Simulation summary

single gas-phase pair of neutral N and Ni atoms, lowest state found, φ defined by V(r) = (Z_1Z_2e²/4πε_0r)φ(r) by scalar-relativistic r²SCAN (remark: not checked against measurements) -> screening function (0.125 Å apart) 0.421, screening function (0.15 Å apart) 0.365, screening function (0.2 Å apart) 0.276, screening function (0.25 Å apart) 0.213, screening function (0.3 Å apart) 0.169, screening function (0.35 Å apart) 0.137
single gas-phase pair of neutral Ga and Hg atoms, lowest state found, φ defined by V(r) = (Z_1Z_2e²/4πε_0r)φ(r) by scalar-relativistic r²SCAN (remark: not checked against measurements) -> screening function (0.8 Å apart) 0.0118, screening function (0.9 Å apart) 0.00821, screening function (1 Å apart) 0.00579, screening function (1.1 Å apart) 0.00403, screening function (1.2 Å apart) 0.00280, screening function (1.3 Å apart) 0.00194